Computed values

With transition-state theory on HSE06-D3(BJ)//r2SCAN+rVV10 with a ωB97M-V cluster correction, we obtain for the reaction La-O-H* + InMe3 → La-O-InMe2* + CH4 (next cycle's ligand exchange; following O-H* + LaCp3 → O-La(C5H5)2* + CpH and then O-La(C5H5)2* + H2O → O-La(C5H5)(OH)* + CpH and then O-La(C5H5)(OH)* + H2O → O-La(OH)2* + CpH; the grafted La is bonded to two O and two OH of the surface) on SiO₂(101) (α-cristobalite, 4.9 single silanols/nm²) (1.63 nm² cell) (remark: r2SCAN+rVV10 missed its lab check on barriers; a higher saddle may lie on the way; the reference surface relaxed to a lower form; the starting fragment isn't quite the equation's) a lg(r/s⁻¹) per vacant site for reaction from the gas phase at 300 °C and 1 Torr of 2.1, a lg(r/s⁻¹) per vacant site for reaction from the gas phase at 400 °C and 1 Torr of 1.9, a log10(k_f/s⁻¹) at 100 °C starting from the adsorbed pre-reaction complex of -2.3, a log10(k_f/s⁻¹) at 200 °C starting from the adsorbed pre-reaction complex of 0.6, a log10(k_f/s⁻¹) at 300 °C starting from the adsorbed pre-reaction complex of 2.5 and a log10(k_f/s⁻¹) at 400 °C starting from the adsorbed pre-reaction complex of 3.8.
Calculations on the etch step (*Ge)3GeBr + NH3(g) → (*Ge)3Ge(NH2) + HBr(g) (NH3 replacing Br) on Ge(111) whose top-layer Ge atoms each carry one Br (1.25 nm² cell) with transition-state theory on HSE06-D3(BJ)//r2SCAN+rVV10 (remark: r2SCAN+rVV10 missed its lab check on barriers; a higher saddle may lie on the way; other bonds change too) yield a lg(r/s⁻¹) per free surface site at 25 °C, starting from the gas at a pressure of 1 Torr of -15.0, a lg(r/s⁻¹) per free surface site at 250 °C, starting from the gas at a pressure of 1 Torr of -8.0, a lg(r/s⁻¹) per free surface site at 600 °C, starting from the gas at a pressure of 1 Torr of -4.2 and a log10 of the rate coefficient in s⁻¹ for crossing the activation barrier from the adsorbed state, 25 °C of -8.3.
Calculations on the reaction SiH2Br2(g) → SiH2Br* + Br* (dissociative adsorption) at neighbouring atoms of two dimers in one row (bare Si and bare Si) on otherwise H-covered Si(001)-2×1 (2.36 nm² cell) with transition-state theory on r2SCAN+rVV10 (remark: this method missed its lab check on barriers; a barrierless path may exist) yield a log rate (base 10, s⁻¹ per free site) with the gas at 1 Torr as the initial state, at 400 °C of 3.4, a log rate (base 10, s⁻¹ per free site) with the gas at 1 Torr as the initial state, at 600 °C of 2.9, a log rate (base 10, s⁻¹ per free site) with the gas at 1 Torr as the initial state, at 800 °C of 2.6 and a log rate (base 10, s⁻¹ per free site) with the gas at 1 Torr as the initial state, at 1000 °C of 2.4.
Calculations on the reaction O-H* + Si2H6 → O-SiH3* + SiH4 (first ligand exchange) on non-crystalline InGaZnO₄ bearing 6.9 surface OH groups per nm² (1.16 nm² cell) with transition-state theory on RPBE//r2SCAN+rVV10 (remark: r2SCAN+rVV10 missed its lab check on barriers; one patch of a glass that a learned potential made) yield a lg(r/s⁻¹) per vacant site for reaction from the gas phase at 100 °C and 1 Torr of -21.0, a lg(r/s⁻¹) per vacant site for reaction from the gas phase at 200 °C and 1 Torr of -16.4, a lg(r/s⁻¹) per vacant site for reaction from the gas phase at 300 °C and 1 Torr of -13.3 and a lg(r/s⁻¹) per vacant site for reaction from the gas phase at 400 °C and 1 Torr of -11.1.
With transition-state theory on r2SCAN+rVV10, we obtain for the etch step *Hf + *OH + HCl(g) → *Hf-Cl + H2O(g) (HCl turning OH into H2O) on a-HfO₂, surface OH number density = 6.7 per nm² (1.19 nm² cell) (remark: not checked against measurements; a barrierless path may exist; a higher saddle may lie on the way; a lower path may exist; one patch of a glass that a learned potential made; the products lie above the transition state; the saddle covers only a later part of the step) a lg(r/s⁻¹) per free surface site at 600 °C, starting from the gas at a pressure of 1 Torr of 4.4, a log10 of the rate constant of crossing the barrier in s⁻¹ from the start of the path, 25 °C of 11.2, a log10 of the rate constant of crossing the barrier in s⁻¹ from the start of the path, 250 °C of 11.6 and a log10 of the rate constant of crossing the barrier in s⁻¹ from the start of the path, 600 °C of 11.8.
Calculations on the reaction H2O(g) → OH* + H* (dissociative adsorption) at two atoms of one trimer (bare As and bare As) on GaAs(111)B-2×2 free of foreign adsorbates (1.66 nm² cell) with transition-state theory on HSE06-D3(BJ)//r2SCAN+rVV10 (remark: r2SCAN+rVV10 missed its lab check on barriers) yield a log rate (base 10, s⁻¹ per free site) with the gas at 1 Torr as the initial state, at 400 °C of -15.1, a log rate (base 10, s⁻¹ per free site) with the gas at 1 Torr as the initial state, at 550 °C of -11.7, a log rate (base 10, s⁻¹ per free site) with the gas at 1 Torr as the initial state, at 700 °C of -9.4, a lg(k/s⁻¹), adsorbed state → TS, at 400 °C of -8.0 and a lg(k/s⁻¹), adsorbed state → TS, at 550 °C of -4.4.
With transition-state theory on HSE06-D3(BJ)//r2SCAN+rVV10, we obtain for the ligand transfer F* + SiCl2(CH3)2 → Cl* + SiFCl(CH3)2, which hands Cl to a top Hf atom (originally bonded to 6 F) on (1̄11)-oriented HfF₄ surface (1.78 nm² cell) (remark: r2SCAN+rVV10 missed its lab check on barriers) a lg(r/s⁻¹) per free surface site at 150 °C, starting from the gas at a pressure of 1 Torr of -1.0, a lg(r/s⁻¹) per free surface site at 250 °C, starting from the gas at a pressure of 1 Torr of -0.9, a lg(r/s⁻¹) per free surface site at 350 °C, starting from the gas at a pressure of 1 Torr of -0.8, a log10 of the rate coefficient in s⁻¹ for crossing the activation barrier from the adsorbed state, 150 °C of 5.5, a log10 of the rate coefficient in s⁻¹ for crossing the activation barrier from the adsorbed state, 250 °C of 6.8 and a log10 of the rate coefficient in s⁻¹ for crossing the activation barrier from the adsorbed state, 350 °C of 7.6.
Calculations on the reaction NH3(g) + CH3* → NH2* + CH4(g) (exchange with a surface group; the molecule's H atom bonds to the surface group's C atom, and the rest of the molecule stays on the surface) at a surface In atom on InN (101̄0) surface, otherwise clean (a neighbouring N bears H, 1.61 nm² cell) with transition-state theory on r2SCAN+rVV10 (remark: not checked against measurements; the barrier may be largely the molecule's release from another site) yield a log rate (base 10, s⁻¹ per free site) with the gas at 1 Torr as the initial state, at 400 °C of 2.3, a log rate (base 10, s⁻¹ per free site) with the gas at 1 Torr as the initial state, at 550 °C of 2.3, a log rate (base 10, s⁻¹ per free site) with the gas at 1 Torr as the initial state, at 700 °C of 2.3, a lg(k/s⁻¹), adsorbed state → TS, at 400 °C of 2.6, a lg(k/s⁻¹), adsorbed state → TS, at 550 °C of 4.5 and a lg(k/s⁻¹), adsorbed state → TS, at 700 °C of 5.8.
Calculations on the etch step CH2F2(g) → CH2F (on 1 O and 1 Sn) + F (on 1 Sn) (CH2F2 breaking its C-F bond) on clean rutile-type SnO₂(110) (1.29 nm² cell) with transition-state theory on RPBE//r2SCAN+rVV10 (remark: not checked against measurements; sensitive to the slab's thickness) yield a log10 of the rate of passage through the TS in s⁻¹ per free site from the gas-phase reactant at 1 Torr and 25 °C of -17.8, a log10 of the rate of passage through the TS in s⁻¹ per free site from the gas-phase reactant at 1 Torr and 250 °C of -9.7 and a log10 of the rate of passage through the TS in s⁻¹ per free site from the gas-phase reactant at 1 Torr and 600 °C of -5.2.
Calculations on the reaction O-H* + Si2Cl6 → O-Si(SiCl3)Cl2* + HCl (first ligand exchange; SiCl3 = trichlorosilyl) on anatase TiO₂(001) with a terminal hydroxyl coverage of 4.7 OH/nm² (1.28 nm² cell) with transition-state theory on ωB97M-V//r2SCAN+rVV10 (remark: r2SCAN+rVV10 missed its lab check on barriers; other bonds change too; the saddle may be that of another motion) yield a log rate (base 10, s⁻¹ per free site) with the gas at 1 Torr as the initial state, at 100 °C of 1.3, a log rate (base 10, s⁻¹ per free site) with the gas at 1 Torr as the initial state, at 200 °C of 1.0, a log rate (base 10, s⁻¹ per free site) with the gas at 1 Torr as the initial state, at 300 °C of 0.8, a log rate (base 10, s⁻¹ per free site) with the gas at 1 Torr as the initial state, at 400 °C of 0.6, a common logarithm of the rate constant in s⁻¹ for going from an intermediate over the barrier at 100 °C of 6.1 and a common logarithm of the rate constant in s⁻¹ for going from an intermediate over the barrier at 200 °C of 7.6.
Calculations on the reaction N-TaCl4* + H → N-TaCl3* + HCl (ligand's removal by a hydrogen atom; following N-H* + TaCl5 → N-TaCl4* + HCl; the grafted Ta is bonded to one N of the surface) on θ-TaN(0001), with a full layer of NH in the places of the next N (0.89 nm² cell) with transition-state theory on r2SCAN+rVV10 (remark: not checked against measurements; its electronic state is in doubt) yield a log rate (base 10, s⁻¹ per free site) with the gas at 1 Torr as the initial state, at 100 °C of 5.0, a log rate (base 10, s⁻¹ per free site) with the gas at 1 Torr as the initial state, at 200 °C of 5.1, a log rate (base 10, s⁻¹ per free site) with the gas at 1 Torr as the initial state, at 300 °C of 5.1 and a log rate (base 10, s⁻¹ per free site) with the gas at 1 Torr as the initial state, at 400 °C of 5.2.
With transition-state theory on RPBE//r2SCAN+rVV10, we obtain for the reaction O-H* + InMe3 → O-InMe2* + CH4 (first ligand exchange) on 4H-SiC(0001):OH, one OH group per outermost Si (0.98 nm² cell) (remark: r2SCAN+rVV10 missed its lab check on barriers; on the hexagonally stacked one of this polytype's two terraces) a lg(r/s⁻¹) per vacant site for reaction from the gas phase at 100 °C and 1 Torr of -15.8, a lg(r/s⁻¹) per vacant site for reaction from the gas phase at 200 °C and 1 Torr of -12.6, a lg(r/s⁻¹) per vacant site for reaction from the gas phase at 300 °C and 1 Torr of -10.5 and a lg(r/s⁻¹) per vacant site for reaction from the gas phase at 400 °C and 1 Torr of -9.0.
Calculations on the reaction Si-N-H* + AlMe3 → Si-N-AlMe2* + CH4 (next cycle's ligand exchange; following N-H* + SiCl4 → N-SiCl3* + HCl and then N-SiCl3* + NH3 → N-SiCl2(NH2)* + HCl and then N-SiCl2(NH2)* + NH3 → N-SiCl(NH2)2* + HCl and then N-SiCl(NH2)2* + NH3 → N-Si(NH2)3* + HCl; the grafted Si is bonded to one NH of the surface) on β-Si₃N₄(0001) with NH₂ at 6.0 × 10¹⁴ cm⁻² and NH at 6.0 × 10¹⁴ cm⁻² (1.50 nm² cell) with transition-state theory on HSE06-D3(BJ)//r2SCAN+rVV10 with a CCSD(T) cluster correction (remark: r2SCAN+rVV10 missed its lab check on barriers) yield a lg(r/s⁻¹) per vacant site for reaction from the gas phase at 400 °C and 1 Torr of 0.8, a log10(k_f/s⁻¹) at 100 °C starting from the adsorbed pre-reaction complex of -6.1, a log10(k_f/s⁻¹) at 200 °C starting from the adsorbed pre-reaction complex of -2.3, a log10(k_f/s⁻¹) at 300 °C starting from the adsorbed pre-reaction complex of 0.1 and a log10(k_f/s⁻¹) at 400 °C starting from the adsorbed pre-reaction complex of 1.9.
Calculations on the etch step NF3(g) → F (on 1 W) + NF2 (on 1 O) (NF3 breaking its N-F bond) on m-WO₃(001), clean surface (1.08 nm² cell) with transition-state theory on RPBE//r2SCAN+rVV10 (remark: not checked against measurements) yield a lg(r/s⁻¹) per free surface site at 25 °C, starting from the gas at a pressure of 1 Torr of -19.0, a lg(r/s⁻¹) per free surface site at 250 °C, starting from the gas at a pressure of 1 Torr of -10.3 and a lg(r/s⁻¹) per free surface site at 600 °C, starting from the gas at a pressure of 1 Torr of -5.5.
Calculations on the etch step (*Ge)(*Si)(*SiH)Ge(OH) + H2O(g) → (*Si)(*SiH)Ge(OH)2 + *GeH (H2O breaking the Ge-Ge back bond) on Si0.5Ge0.5(100)-(2×1), with one H on each dimer atom (at the Ge that starts bonded to O at 1.81, Si at 2.40, Si at 2.47 and Ge at 2.45 Å, whose 2.45 Å bond breaks, 1.22 nm² cell) with transition-state theory on HSE06-D3(BJ)//r2SCAN+rVV10 with a ωB97M-V cluster correction (remark: r2SCAN+rVV10 missed its lab check on barriers; one random arrangement of the alloy) yield a log10 of the rate of passage through the TS in s⁻¹ per free site from the gas-phase reactant at 1 Torr and 25 °C of -22.0, a log10 of the rate of passage through the TS in s⁻¹ per free site from the gas-phase reactant at 1 Torr and 250 °C of -11.9, a log10 of the rate of passage through the TS in s⁻¹ per free site from the gas-phase reactant at 1 Torr and 600 °C of -6.4, a log₁₀[k(25 °C)/s⁻¹] for reaction from the adsorbed complex of -19.5, a log₁₀[k(250 °C)/s⁻¹] for reaction from the adsorbed complex of -6.5 and a log₁₀[k(600 °C)/s⁻¹] for reaction from the adsorbed complex of 0.5.
With transition-state theory on RPBE//r2SCAN+rVV10, we obtain for the ligand transfer F* + SiCl3(CH3) → Cl* + SiFCl2(CH3), which hands Cl to a top In atom (originally bonded to 6 F) on (011̄2)-oriented InF₃ surface (1.17 nm² cell) (remark: r2SCAN+rVV10 missed its lab check on barriers) a lg(r/s⁻¹) per free surface site at 150 °C, starting from the gas at a pressure of 1 Torr of -9.5, a lg(r/s⁻¹) per free surface site at 250 °C, starting from the gas at a pressure of 1 Torr of -7.5 and a lg(r/s⁻¹) per free surface site at 350 °C, starting from the gas at a pressure of 1 Torr of -6.1.